We ran a fit to the RPA's screening (on r2SCAN's bands) on Sb2S5 in P21212 and found that its inverse screening length is 1.18 Å⁻¹.

When Y2NF3 in No. 115 is calculated with a fit to the RPA's screening (on r2SCAN's bands), the inverse screening length is 1.41 Å⁻¹.